Y3C2 (R-3m) was studied in r2SCAN meta-GGA, where its density of states N(E) averaged over approximately EF ± 0.2 eV equals 0.267 states/eV per atom.
Fe5Si (P-3m1) ((0001) biaxial strain, ε = -1%) was studied in WC, where its density of states N(E) averaged over approximately EF ± 0.2 eV equals 0.781 states/eV per atom, its spin polarisation near the Fermi level equals -12.15 %, its largest single-site spin moment (m_max) equals 2.349 μB, its energy difference ΔE with respect to the unstrained lattice equals 3.432 meV/atom and its mean in-plane normal stress in the tension-positive convention equals -4.758 GPa.
PtZr3Hf3Sb2 (P-62m) (+2% equibiaxial strain in (0001), other strain components zero) was studied in HSE06 hybrid DFT, where its density of states N(E) averaged over approximately EF ± 0.2 eV equals 0.417 states/eV per atom, its energy difference ΔE with respect to the unstrained lattice equals 16.95 meV/atom and its mean in-plane normal stress in the tension-positive convention equals 5.941 GPa.
PtCoO2 (R-3m) (+3% uniaxial strain along [0001], other dimensions held) was studied in WC, where its density of states N(E) averaged over approximately EF ± 0.2 eV equals 0.275 states/eV per atom and its ⟨vF⟩ equals 4.551 10⁵ m/s.